Computed values

* InGeF₅ in C2/m: r2SCAN+rVV10 shear modulus 20.3 GPa, Young's modulus 50.9 GPa, Poisson ratio 0.26, density 4.43 g/cm³, hydrostatic bulk modulus 24.3 GPa, universal anisotropy index 9.0
* SnIrLa₄ in C2/c: r2SCAN meta-GGA states at Fermi level with spin-orbit coupling 0.85 per eV per atom
* Sc2Ti2Ge2N in I4/mmm: r2SCAN meta-GGA volume 16 Å³/atom
* Pd₃La₂Ge₄Si in P-4m2: r2SCAN meta-GGA states at the Fermi level per eV per atom of its element (La 5d) 0.46, states at the Fermi level per eV per atom of its element (La 4f) 0.092, states at the Fermi level per eV per atom of its element (Pd 4d) 0.22, states at the Fermi level per eV per atom of its element (Ge 4s) 0.053, states at the Fermi level per eV per atom of its element (Ge 4p) 0.34, states at the Fermi level per eV per atom of its element (Si 3p) 0.16
* Cs2Tl2HgSe4 in P-1: r2SCAN+rVV10 electrons per atom (filled shells, Cs 5p) 5.9, band centre from the valence band top (filled shells, Cs 5p) -8.44 eV, electrons per atom (filled shells, Tl 6s) 1.8, band centre from the valence band top (filled shells, Tl 6s) -4.68 eV, electrons per atom (filled shells, Tl 6p) 1.2, electrons per atom (filled shells, Hg 5d) 9.9
* MgCr₃O₁₃P₃ in P2₁/m: r2SCAN+U shifted to the HSE06 gap refractive index at long wavelengths 1.77, electronic permittivity 3.15, refractive index at 589 nm 1.80, birefringence at long wavelengths 0.043, birefringence at 589 nm 0.047, Abbe number 37
* MnH₂I₄ in P-1: r2SCAN+U+rVV10 energy of formation -0.3 eV/atom
* GaRhGe₂ in Cmcm: r2SCAN meta-GGA interband ε2 (0.5 eV) 27, interband ε2 (0.75 eV) 25, interband ε2 (1 eV) 29, interband ε2 (1.25 eV) 30, interband ε2 (1.5 eV) 34, interband ε2 (2 eV) 27